Calculated properties

1. CTiO₄ (space group No. 65): DFT (PBEsol) min. optical phonon freq. at Γ (imag. as negative) -754.7 cm⁻¹
2. InGa₃Sb₄ (space group No. 6): PET-MAD-S 1.6 (machine-learned potential) min. optical phonon freq. at Γ (imag. as negative) 40.13 cm⁻¹
3. BN (space group No. 187): GFN1-xTB (tight binding) min. optical phonon freq. at Γ (imag. as negative) 10.77 cm⁻¹
4. BiSbTe3, sheet, +1% biaxial strain in its plane: PET-MAD-S 1.6 (machine-learned potential) min. optical phonon freq. at Γ (imag. as negative) 39.90 cm⁻¹